Simulation summary

Al3As2N [No. 119], (100) surface plane, slab thickness = 9.4 Å | HSE06@PBE | ionization energy: 5.14 eV
CaISbSr [No. 123], (110) surface plane, slab thickness = 16.5 Å | r2SCAN+D3(BJ) | ionization energy: 3.55 eV
Sc-Ni-Sn compound Sc2Ni2Sn [No. 127], (100) surface plane, slab thickness = 3.6 Å | r2SCAN | work function φ: 3.29 eV
Mg-W compound MgW [No. 65] | PBEsol | computed energy gap: 0.00 eV
strontium titanium niobium oxide Sr2TiNbO6 [No. 87], La replacing Sr (La_Sr), 1 of 6 replaced | PBEsol | substitutional energy: -0.17 eV
rhombohedral perovskite lanthanum gallate, (11-20) surface plane, slab thickness = 5.5 Å | PBEsol | E_surf: 0.98 J/m²
ScTaO4 [Cmmm], (100) surface, 6.7 Å film | PBE | ionization energy: 6.98 eV
copper indium aluminum oxide Cu3In2AlO6 [No. 12] | MACE-MPA-0+D3(BJ) (machine-learned potential) | average volume per atom: 12.6 A^3/atom